Formula & Symmetry & Functional & CBM effective mass [m₀] \\
\hline
LiBaBiICl$_{5}$ & #1 & GGA-PBEsol & 0.72 \\